DFT results

[optB88-vdW] In3Ga3AlSb7 [Cm], Sn substituting for In (site 2 of 3), 1 in 9 (remark: doubtful: it includes the strain energy of another functional's geometry): substitution energy E_sub = 0.33 eV
[DFT-r2SCAN] monoclinic BeMg2Te2Se [Cm]: reciprocal of the direction-averaged inverse hole effective mass = 0.507 m₀